r2SCAN meta-GGA gives Cu2Ga2SeS3 (space group C2) a mean vibrational wavenumber of the Cu sublattice of 118 cm^-1, a mean vibrational wavenumber of the Ga sublattice of 179 cm^-1, a mean vibrational wavenumber of the Se sublattice of 170 cm^-1 and a mean vibrational wavenumber of the S sublattice of 281 cm^-1.
r2SCAN + SOC gives Sb4Te3 (space group R-3m) (remark: The undoped crystal's own electrons and holes change the coefficient by 10 μV/K or more up to 10²⁰ per cm³ at 300 K, up to 10²⁰ at 600 K and up to 10²⁰ at 900 K, and the second set's often at heavier doping and lower temperature too. Those values hang on the overlap, and on giving electrons and holes the same relaxation time. r2SCAN can close a real gap. HSE06 gives these bands no gap) an intrinsic a-axis conductivity normalised by the relaxation time τ at 300 K of 11 ×10¹⁸ per Ω m s, an intrinsic a-axis conductivity normalised by the relaxation time τ at 600 K of 11 ×10¹⁸ per Ω m s and an intrinsic a-axis conductivity normalised by the relaxation time τ at 900 K of 14 ×10¹⁸ per Ω m s.
r2SCAN meta-GGA gives Li3ScB2O6 (space group P21/c) (T = 600 K) a Λ_median of heat-carrying phonons of 12 nm, a median group velocity of heat-carrying phonons of 4.0 km s⁻¹ and a τ_median of heat-conducting phonons of 2.5 ps.
r2SCAN meta-GGA predicts that CuMg4O5 (space group C2/m) has a mean vibrational wavenumber of the Cu sublattice of 204 cm^-1, a mean vibrational wavenumber of the Mg sublattice of 344 cm^-1 and a mean vibrational wavenumber of the O sublattice of 433 cm^-1.